Compound & Space group & Case & Theory & Remark & Result \\
\hline
monoclinic HfZrO$_4$ (HZO) & P2$_1$, No. 4 & Cu$_\text{i}$ defect, an ordered alloy & DFT-HSE06 & this charge state isn't settled & distance from the Cu atom to its nearest neighbour, O (charge -2) 2.04 Å; distance from the Cu atom to its nearest neighbour, O (charge -3) 2.02 Å \\
orthorhombic HfO$_2$ (hafnium oxide) & Pca2$_1$, No. 29 & Cu$_\text{Hf}$ defect & DFT-HSE06 & - & distance from the Cu atom to its nearest neighbour, O (charge -1) 1.93 Å; displacement of the Cu atom from the lattice site (charge -1) 0.31 Å; distance from the Cu atom to its nearest neighbour, O (charge -2) 1.96 Å; displacement of the Cu atom from the lattice site (charge -2) 0.26 Å; distance from the Cu atom to its nearest neighbour, O (charge -3) 1.93 Å; displacement of the Cu atom from the lattice site (charge -3) 0.85 Å \\
anatase titanium dioxide & I4$_1$/amd, No. 141 & Cu$_\text{Ti}$ defect & DFT-r2SCAN & this charge state isn't settled & distance from the Cu atom to its nearest neighbour, O (charge +3) 1.84 Å; displacement of the Cu atom from the lattice site (charge +3) 0.20 Å; distance from the Cu atom to its nearest neighbour, O (charge +2) 1.80 Å; displacement of the Cu atom from the lattice site (charge +2) 0.42 Å \\
cubic scandium oxide & - & Cu$_\text{i}$ defect & DD-RSH-CAM & this charge state isn't settled & distance from the Cu atom to its nearest neighbour, O (charge +3) 1.98 Å; distance from the Cu atom to its nearest neighbour, O (charge +2) 2.00 Å; distance from the Cu atom to its nearest neighbour, O (charge +1) 2.10 Å \\
monoclinic zirconia & - & Cu$_\text{Zr}$ defect & DFT-HSE06 & - & distance from the Cu atom to its nearest neighbour, O (charge -1) 1.81 Å; displacement of the Cu atom from the lattice site (charge -1) 0.81 Å; distance from the Cu atom to its nearest neighbour, O (charge -2) 1.90 Å; displacement of the Cu atom from the lattice site (charge -2) 0.69 Å; distance from the Cu atom to its nearest neighbour, O (charge -3) 1.95 Å; displacement of the Cu atom from the lattice site (charge -3) 0.91 Å \\